Computed values

Compound & Symmetry & Case & Theory & Remark & Result \\
\hline
diamond cubic Si & - & substitutional As impurity next to interstitial N, charge +1, spin 1/2, about C1 symmetry, nucleus: Si with 4 Si at 2.37 to 2.46 Å, 3.3 Å from the atom with the most spin & DFT-HSE06 & this charge is never the stable one & Voronoi atomic spin population ρ 0.060 electrons; net s-electron spin within the atom's projector augmented-wave sphere 0.011 electrons; net p-electron spin within the atom's projector augmented-wave sphere 0.003 electrons; d contribution to the site's PAW-sphere spin magnetisation 0.006 electrons \\
4H-SiC & - & C self-interstitial, 4H polytype, charge -1, spin 1/2, about Cs symmetry, nucleus: Si with 4 C at 1.78 to 1.90 Å, 2.53 Å from the atom with the most spin, mean of 2 alike & PBEsol on HSE06 geometries & - & Voronoi atomic spin population ρ 0.037 electrons \\
monoclinic HfO2 & P21/c & N on O's site next to N on O's site, charge -1, spin 1/2, on the O site with 4 Hf at a mean 2.20 Å and the O site with 4 Hf at a mean 2.20 Å, about Ci symmetry, nucleus: Hf with 5 O at 2.05 to 2.26 Å and 2 N at 2.11 to 2.25 Å, 2.11 Å from the atom with the most spin, mean of 2 alike & DD-PBE0 on HSE06 geometries & this charge is never the stable one & Voronoi atomic spin population ρ 0.002 electrons \\
α-quartz SiO$_2$ & P3$_2$21 & N at the O position next to Sn at the Si position, charge 0, spin 1/2, about C1 symmetry, nucleus: Sn with 3 O at 1.91 to 1.92 Å and 1 N at 1.99 Å, part of the defect, 1.99 Å from the atom with the most spin & PBEsol on HSE06 geometries & - & Voronoi atomic spin population ρ 0.000 electrons \\